DFT results

Formula, Space group, Method, Result
MgAg3ZnAl, Cmcm, DFT (r2SCAN), elastic stiffness constant C44 53.4 GPa; elastic stiffness constant C55 57.3 GPa; elastic stiffness constant C66 58.4 GPa
Sm2US5, Pnma, DFT (r2SCAN), elastic stiffness constant C11 116 GPa; elastic stiffness constant C12 54.4 GPa; elastic stiffness constant C13 50.7 GPa; elastic stiffness constant C22 156 GPa; elastic stiffness constant C23 48.8 GPa; elastic stiffness constant C33 133 GPa
NaVH3BP2O10, C2/c, r2SCAN+U, elastic stiffness constant C44 64.4 GPa; elastic stiffness constant C55 36.3 GPa; elastic stiffness constant C66 45.3 GPa; elastic stiffness constant C15 2.2 GPa; elastic stiffness constant C25 -22.4 GPa; elastic stiffness constant C35 -21.3 GPa
Sr6Bi2SbP, P21/c, r2SCAN+rVV10, elastic stiffness constant C11 44.9 GPa; elastic stiffness constant C12 26.2 GPa; elastic stiffness constant C13 19.0 GPa; elastic stiffness constant C22 61.9 GPa; elastic stiffness constant C23 20.4 GPa; elastic stiffness constant C33 44.6 GPa
GeIrO4, Cmmm, DFT (r2SCAN), elastic stiffness constant C44 81.0 GPa; elastic stiffness constant C55 154 GPa; elastic stiffness constant C66 43.9 GPa
orthorhombic barium orthosilicate, Pnma, DFT (r2SCAN), elastic stiffness constant C11 165 GPa; elastic stiffness constant C12 56.3 GPa; elastic stiffness constant C13 54.8 GPa; elastic stiffness constant C22 128 GPa; elastic stiffness constant C23 47.3 GPa; elastic stiffness constant C33 120 GPa
Ti3WN4, Pm-3m, DFT (r2SCAN), elastic stiffness constant C11 642 GPa; elastic stiffness constant C12 162 GPa; elastic stiffness constant C44 137 GPa
C14H16CoN6O4S2, P-1, r2SCAN+rVV10, elastic stiffness constant C11 26.4 GPa; elastic stiffness constant C12 11.7 GPa; elastic stiffness constant C13 8.1 GPa; elastic stiffness constant C22 18.1 GPa; elastic stiffness constant C23 9.3 GPa; elastic stiffness constant C33 40.9 GPa
cesium octafluororhenate(VII), P4/nmm, DFT (r2SCAN), elastic stiffness constant C11 30.0 GPa; elastic stiffness constant C12 13.7 GPa; elastic stiffness constant C13 11.3 GPa; elastic stiffness constant C33 18.1 GPa; elastic stiffness constant C44 7.9 GPa; elastic stiffness constant C66 2.4 GPa
Zr3PdGa3, C2/m, DFT (r2SCAN), elastic stiffness constant C44 94.9 GPa; elastic stiffness constant C55 68.3 GPa; elastic stiffness constant C66 79.6 GPa; elastic stiffness constant C15 0.0 GPa; elastic stiffness constant C25 2.1 GPa; elastic stiffness constant C35 1.7 GPa
Sr7Mn4O12, P21/c, r2SCAN+U, elastic stiffness constant C44 43.7 GPa; elastic stiffness constant C55 56.5 GPa; elastic stiffness constant C66 56.2 GPa; elastic stiffness constant C15 -10.8 GPa; elastic stiffness constant C25 4.8 GPa; elastic stiffness constant C35 -9.8 GPa
Ba2CrTaO6, P63/mmc, r2SCAN+U, elastic stiffness constant C11 279 GPa; elastic stiffness constant C12 85.5 GPa; elastic stiffness constant C13 87.5 GPa; elastic stiffness constant C33 294 GPa; elastic stiffness constant C44 89.2 GPa
K2NiF4-type Rb2MgF4, I4/mmm, DFT (r2SCAN), elastic stiffness constant C11 90.4 GPa; elastic stiffness constant C12 32.2 GPa; elastic stiffness constant C13 25.2 GPa; elastic stiffness constant C33 80.4 GPa; elastic stiffness constant C44 13.3 GPa; elastic stiffness constant C66 39.4 GPa
NdNiIn4, Cmcm, DFT (r2SCAN), elastic stiffness constant C11 123 GPa; elastic stiffness constant C12 42.6 GPa; elastic stiffness constant C13 63.7 GPa; elastic stiffness constant C22 125 GPa; elastic stiffness constant C23 53.3 GPa; elastic stiffness constant C33 106 GPa
Mg7Ag2Zn2, Imm2, DFT (r2SCAN), elastic stiffness constant C44 0.3 GPa; elastic stiffness constant C55 10.6 GPa; elastic stiffness constant C66 31.0 GPa
Ti3GaN, Cmcm, DFT (r2SCAN), elastic stiffness constant C11 319 GPa; elastic stiffness constant C12 104 GPa; elastic stiffness constant C13 109 GPa; elastic stiffness constant C22 245 GPa; elastic stiffness constant C23 101 GPa; elastic stiffness constant C33 323 GPa